First-principles data

Crystal; Space group; Functional; Remark; Magnetic moment per atom [μB/atom]
Ba35PdO36; Amm2; r²SCAN; -; 0.00
Nb10S18F3; P3m1; r²SCAN+rVV10; the magnetic order is undecided; 0.03